Calculated properties

[B3LYP-D4/C-PCM with no outer waters] [Cu(C2O4)(OH)]²⁻ in aqueous solution, linear, singlet, ligand bound by 1 carboxyl O; ligand, in any protonation state: oxalate: bond length from Cu to the ligand's carboxyl O = 1.886 Å, bond length from Cu to hydroxide = 1.846 Å